Simulation summary

## Mg2Cd2S3Se (010) surface (space group Cm, no. 8), 6.2 Å film
GGA-PBEsol results
electron affinity (EA): 3.64 eV

## InGaSTe (space group R3m, no. 160), ultrathin sheet, 2 layers
optB88-vdW results
remark: doubtful
electron affinity (EA): 5.37 eV

## MgAg2GeTe4 (100) surface (space group I-42m, no. 121), 12.7 Å film
WC results
electron affinity (EA): 4.98 eV

## Ag2SnTe3 (010) surface (space group Fdd2, no. 43), 20.3 Å film
PBEsol+D3(BJ) results
electron affinity (EA): 4.62 eV

## KLi2AsBr6 (space group R-3), (11-20) surface, 13.4 Å film
HSE03 results
electron affinity (EA): 3.80 eV

## In3GaSe4 (space group Cm, no. 8), ultrathin sheet, 2 layers
HSE06+D3(BJ) results
remark: doubtful
electron affinity (EA): 4.11 eV

## CsNa2F3 (010) surface (space group Immm, no. 71), 9.1 Å film
SOGGA results
electron affinity (EA): 1.02 eV

## MgZn2S2Se (100) surface (space group Imm2, no. 44), 7.8 Å film
HSE results
electron affinity (EA): 3.18 eV

## Cs4TlCl5 (space group I4), (110) surface, 15.1 Å film
N12 results
electron affinity (EA): 1.12 eV

## Pb3Sn2S4Se (space group I4mm), (100) surface, 8.3 Å film
r²SCAN results
remark: doubtful: the cells may differ in a second way, such as a distortion that only some of them made, so their differences needn't come from the stated change
electron affinity (EA): 3.30 eV

## In2GaAsSb2 (100) surface (space group I-4m2, no. 119), 11.0 Å film
HISS+SOC results
electron affinity (EA): 3.84 eV

## RbVBr3, (10-10) film, about 13 Å thick, with Na for the outermost Rb
GGA-PBEsol results
electron affinity (EA): 3.04 eV

## BeZnTe2 (010) surface (space group Cm, no. 8), 8.2 Å film
PBEsol+D3(BJ) results
electron affinity (EA): 2.98 eV

## HfSn2S4Se2 (space group C2/m, no. 12), ultrathin sheet, 1 layer
BEEF-vdW results
electron affinity (EA): 5.84 eV

## Cd5SSe4 (space group I-4), (100) surface, 9.5 Å film
vdW-DF2 results
electron affinity (EA): 4.96 eV

## hexagonal Ho2O3 (0001) surface, 11.5 Å film
GGA-PBEsol results
remark: not the ground state; doubtful: the run may have ended in a false, metastable or unconverged electronic or spin state
electron affinity (EA): 4.73 eV

## RbLiWO4 (space group I-4), (100) surface, 8.6 Å film
r2SCAN+D3(BJ) results
electron affinity (EA): 2.32 eV

## Mo2Se3Te (space group P2/m, no. 10), ultrathin sheet, 3 layers
r2SCAN+D3(BJ) results
remark: doubtful
electron affinity (EA): 4.32 eV

## KScSe2, (11-20) surface slab, about 14 Å thick (on the ordered crystal's own axes), with Cs for the outermost K
r²SCAN results
electron affinity (EA): 1.99 eV

## Al2Si2O7, (010) film, about 12 Å thick (on the ordered crystal's own axes)
DFT-LDA results
electron affinity (EA): 3.33 eV

## CsMnBr3 (10-10) surface (space group P63/mmc, no. 194), 13.1 Å film
HSE results
remark: not the ground state
electron affinity (EA): 1.91 eV

## LuScS2Br2, Se substituting for Br (next to 2 Lu) in a sheet, 1 in 12
HSE results
remark: doubtful
electron affinity (EA): 5.71 eV

## KMoPO5Cl (100) surface (space group P4/nmm, no. 129), 12.9 Å film
DFT-LDA results
electron affinity (EA): 4.90 eV

## Pb2CdSTe2 (11-20) surface (space group P-3m1, no. 164), 8.7 Å film
r²SCAN results
electron affinity (EA): 3.76 eV